## trigonal ordered Ga0.5Al0.5P [P3m1, #156], B on the Al site (site 3 of 4), site fraction 1/16
PET-OMat-S (machine-learned potential) results
substitution energy E_sub: 1.90 eV